Computed values

compound & system & theory & C_Q(²⁵Mg) [MHz] & net unpaired spin inside the atomic Voronoi polyhedron [electrons] \\
\hline
B1 MgO & S substitutional on O (S(O)), charge +1, spin 1/2, about D2h symmetry, nucleus: Mg with 6 O at 2.10 to 2.11 Å, 3.63 Å from the atom with the most spin, mean of 4 alike & HSE06 & -0.39 & -0.002 \\